Calculated properties

Crystal	Symmetry	Case	Theory	Result
Mo4CoNi	R-3m	at 6 GPa	DFT-PBE	D(E) averaged from about 0.2 eV below to about 0.2 eV above EF 1.250 states/eV per atom; maximum spin magnetic moment on a single atom 0.000 μ_B
TiWO4	I-4m2, No. 119	-	rev-vdW-DF2	D(E) averaged from about 0.2 eV below to about 0.2 eV above EF 0.313 states/eV per atom
WTe2	-	sheet, +1.5% biaxial strain in its plane	PW91	D(E) averaged from about 0.2 eV below to about 0.2 eV above EF 0.151 states/eV per atom
Ge2Si3C3Sn2	P3m1	-	rev-vdW-DF2	D(E) averaged from about 0.2 eV below to about 0.2 eV above EF 0.166 states/eV per atom
MoP2	Cmc2_1, No. 36	strained +4.5% in shear between [100] and [010]	DFT-r2SCAN	D(E) averaged from about 0.2 eV below to about 0.2 eV above EF 0.160 states/eV per atom; E_strain 11.76 meV atom⁻¹; shear stress τ 5.661 GPa
YReOs2Si2	Cmmm, No. 65	-	r2SCAN+rVV10	D(E) averaged from about 0.2 eV below to about 0.2 eV above EF 0.659 states/eV per atom
IrRh2Al	P4/mmm, No. 123	using the IrCo2Al cell parameters	PW91	D(E) averaged from about 0.2 eV below to about 0.2 eV above EF 0.957 states/eV per atom; mean carrier speed at the Fermi energy 3.763 10⁵ m/s
TaSnSe4	P2/m, No. 10	using the TaSnS4 cell parameters	DFT (LDA)	D(E) averaged from about 0.2 eV below to about 0.2 eV above EF 0.363 states/eV per atom